Simulation summary

Crystal, Symmetry, Case, Theory, Remark, ΔE_f [eV]
orthorhombic AlIn₂GaAs₂Sb₂, "Pmm2, #25", "neutral vacancy on the indium sublattice (V_In), 32-atom cell, chemical potentials of the pure elements", PBEsol, -, 2.14
tetragonal MnCuAl₄ intermetallic, "I422, #97", "neutral antisite aluminum on the copper sublattice (Al_Cu), 24-atom cell, chemical potentials of the pure elements", PBE, -, 0.95
tetragonal GeAs, -, "neutral germanium self-interstitial (Geᵢ), 32-atom host supercell, As-rich regime", PBE, -, 2.06
trigonal TaW₂SnSe₃S₅, "P3m1, #156", "neutral vacancy on the selenium sublattice (V_Se) (next to 3 W), 48-atom cell, chemical potentials of the pure elements", r2SCAN, doubtful: it includes the strain energy of another functional's geometry, 3.37